| Compound | Case | Theory | Shortest bond from adsorbate Al to surface Al [Å] | d_min(Al–Sc), adsorbate Al to surface Sc [Å] | d_min(Cl–Sc), adsorbate Cl to surface Sc [Å] | Intra-adsorbate Al–C bond length [Å] | Intra-adsorbate Al–Cl bond length [Å] |
|---|---|---|---|---|---|---|---|
| adsorbed Al(CH3)2Cl on Me-amd-precovered (2.5 nm⁻²) Al/Sc-terminated Al3Sc(111) | 2.03 nm² cell, Me-amd: N,N'-dimethylacetamidinate | rev-vdW-DF2 | 2.74 | 3.29 | 2.71 | 1.99 | 2.33 |